Computed values

When interstitial O in baddeleyite-type hafnium oxide (overall spin moment 1 μB when the defect charge is +1, 0 μB when it is 0) is calculated with DFT-r2SCAN (remark: one vibration describes it poorly; from an extrapolated curve; such barriers missed their lab check, and real ones can be far lower), the non-radiative electron-capture barrier by Marcus theory, starting from charge state +1 is 1.70 eV. We ran DFT-HSE06 on a Pt dopant on a Si site in 4H-silicon carbide (hexagonal Si site, spin moment 1 μB in charge state +1 and 2 μB in charge state 0) (remark: the spin is unsure; such barriers missed their lab check, and real ones can be far lower) and found that its Marcus barrier height for hole trapping at the defect with charge 0 is 0.60 eV. When Sc in an interstitial position in diamond cubic silicon (Fd-3m, cubic) (overall spin moment 0 μB when the defect charge is +3, 1 μB when it is +2) is calculated with DFT-r2SCAN (remark: one charge would lose its carrier to a band; such barriers missed their lab check, and real ones can be far lower), the Marcus barrier height for hole trapping at the defect with charge +2 is 0.11 eV.